Computed values

NaHgF3 [R3c, no. 161]; r2SCAN; density: 6.34 g/cm³; energy above competing phases: 14 meV/atom; cohesive energy: 2.97 eV/atom
gray tin (Sn); PBE; density: 5.35 g/cm³; energy above competing phases: 0 meV/atom; cohesive energy: 3.17 eV/atom; states at Fermi level: 0.08 per eV per atom; vs experimental value: density = 5.75 g/cm³ (grey, diamond, 298 K), cohesive energy = 3.12 eV per atom (α)
NaC2O2 [P21/c, no. 14]; r2SCAN; density: 2.17 g/cm³; energy above competing phases: 259 meV/atom; cohesive energy: 5.47 eV/atom
ScAl2BC3 [P63/mmc, no. 194]; r2SCAN; density: 2.75 g/cm³; energy above competing phases: 198 meV/atom; cohesive energy: 6.02 eV/atom
Sr2MnFeO6 [P63/mmc, no. 194]; r2SCAN+U; density: 5.49 g/cm³; energy above competing phases: 9 meV/atom; states at Fermi level: 0.08 per eV per atom
YSbS [I4/mmm]; r2SCAN+rVV10; density: 5.68 g/cm³; energy above competing phases: 39 meV/atom; cohesive energy: 5.03 eV/atom; states at Fermi level: 0.08 per eV per atom
beta-SnF2; r2SCAN; density: 4.75 g/cm³; cohesive energy: 4.07 eV/atom; vs experimental value: SnF2 (C2/c): cohesive energy = 3.81 eV per atom (heats of formation); SnF2 (monoclinic, C2/c): density = 4.85 g/cm³
BaSbF5 [Pbcm]; r2SCAN+rVV10; density: 4.95 g/cm³; energy above competing phases: -67 meV/atom; cohesive energy: 4.66 eV/atom
KPt2Si [P-3m1, no. 164]; r2SCAN; density: 7.87 g/cm³; cohesive energy: 4.62 eV/atom; states at Fermi level: 0.30 per eV per atom
YNbO4 [I41/amd, no. 141]; r2SCAN; density: 4.67 g/cm³; energy above competing phases: 121 meV/atom; cohesive energy: 6.99 eV/atom; vs experimental value: YNbO4 (β-fergusonite, C2/c): density = 5.57 g/cm³ (calculated from cell)
CsBS2 [C2/c, no. 15]; r2SCAN+rVV10; density: 3.40 g/cm³; energy above competing phases: 9 meV/atom; cohesive energy: 4.34 eV/atom
KBiSe2 [R-3m]; r2SCAN+rVV10; density: 5.62 g/cm³; energy above competing phases: -66 meV/atom; cohesive energy: 3.15 eV/atom